Calculated properties

Crystal, System, Method, Remark, Result
short-circuited TaN(111)/Pca2_1-Hf₀.₅Zr₀.₅O₂(001)/TaN(111) heterostructure with each electrode terminated by its Ta plane, "8 cation planes thick, ordered alloy, rock-salt TaN strained to fit the film, abrupt single-domain model, polarization counted from cubic fluorite, with 1/2 O removed and 1/2 F added for each outermost cation at its top interface, polarized away from the top interface", RPBE on r2SCAN+rVV10 geometries, not checked against measurements; an electrode reconstructed in the reference capacitor; includes any change in the interface's reconstruction, "energy change from the stoichiometric interface (relative to O2 and F2 at 0 K, uncorrected) 0.99 eV per O replaced"
ferroelectric orthorhombic (Pca2_1) Hf₀.₅Zr₀.₅O₂(111) sandwiched between short-circuited Rh(111) electrodes, "6 cation planes thick, ordered alloy, fcc Rh strained to fit the film, abrupt single-domain model, polarization counted from cubic fluorite, with 1/2 O removed and 1/2 F added for each outermost cation at its top interface, polarized away from the top interface", r2SCAN+rVV10, not checked against measurements; includes any change in the interface's reconstruction, "energy change from the stoichiometric interface (relative to O2 and F2 at 0 K, uncorrected) -0.45 eV per O replaced"
short-circuited TiN(111)/Pca2_1-Hf₀.₅Zr₀.₅O₂(001)/TiN(111) heterostructure with each electrode terminated by its Ti plane, "8 cation planes thick, ordered alloy, rock-salt TiN strained to fit the film, abrupt single-domain model, polarization counted from cubic fluorite, with 1/2 O removed and 1/2 N added for each outermost cation at its top interface, polarized away from the top interface", spin-polarized r2SCAN+rVV10 on geometries relaxed without spin, not checked against measurements; the film became distorted at an interface; the reference film became distorted at an interface; includes any change in the interface's reconstruction, "energy change from the stoichiometric interface (relative to O2 and N2 at 0 K, uncorrected) 2.01 eV per O replaced"
short-circuited Ru(0001)/HfO₂(111)/Ru(0001) capacitor with a polar Pca2_1 film, "6 cation planes thick, hcp Ru strained to fit the film, abrupt single-domain model, polarization counted from cubic fluorite, with 1/2 O removed and 1/2 N added for each outermost cation at its top interface, polarized away from the top interface", PBEsol on r2SCAN+rVV10 geometries, not checked against measurements; includes any change in the interface's reconstruction, "energy change from the stoichiometric interface (relative to O2 and N2 at 0 K, uncorrected) 2.06 eV per O replaced"